Calculated properties

1. Mo2Nb2Zr(001) surface (Cmcm), thickness t = 7.0 Å: DFT-HSE06 (remark: doubtful: it includes the strain energy of another functional's geometry) surface energy per unit area 2.4 J/m^2
2. CoTi(100) surface (Pnma), thickness t = 5.2 Å: DFT-HSE06 (remark: doubtful: it includes the strain energy of another functional's geometry) surface energy per unit area 2.5 J/m^2
3. CuInSn2(110) surface (P4/mmm), thickness t = 6.8 Å: AM05 surface energy per unit area 0.4 J/m^2
4. GeTi(001) surface (Cmcm), thickness t = 16.5 Å: optB86b-vdW (remark: doubtful: it includes the strain energy of another functional's geometry) surface energy per unit area 1.7 J/m^2
5. Ir2RuW3(101) surface (P4/mmm), thickness t = 10.7 Å: PET-OMat-S (machine-learned potential) surface energy per unit area 3.0 J/m^2
6. MgTiN2 (R-3m), (11-20) surface, 13.5 Å film: MACE-MPA-0 (machine-learned potential) surface energy per unit area 2.3 J/m^2
7. ordered Cd0.75Zn0.25S0.5Te0.5(11-20) surface (P3m1), thickness t = 4.3 Å: DFT-r2SCAN surface energy per unit area 0.2 J/m^2
8. Ni4Rh(110) surface (I4/mmm), thickness t = 5.4 Å: DFT-r2SCAN surface energy per unit area 2.5 J/m^2
9. CaPt2ScTi(100) surface (I-4m2), thickness t = 13.1 Å: rev-vdW-DF2 surface energy per unit area 1.5 J/m^2
10. InSTe(110) surface (Cmcm), thickness t = 11.3 Å: DFT (LDA) surface energy per unit area 0.6 J/m^2
11. ordered PbS0.2Te0.8(110) surface (C2/m), thickness t = 8.5 Å: DFT (LDA) (remark: doubtful: it includes the strain energy of another functional's geometry) surface energy per unit area 0.5 J/m^2
12. C2CrNb2W(110) surface (P4mm), thickness t = 11.1 Å: DFT-HSE06 (remark: doubtful: it includes the strain energy of another functional's geometry) surface energy per unit area 2.4 J/m^2